Computed values

1. CeSnO4 in P4/mmm, 1 + 1 superlattice: r2SCAN volume 12.2 Å³ per atom
2. CoIrPt2Cu2 in C2/m, 1 + 1 superlattice: MACE-MPA-0 (machine-learned potential) volume 13.7 Å³ per atom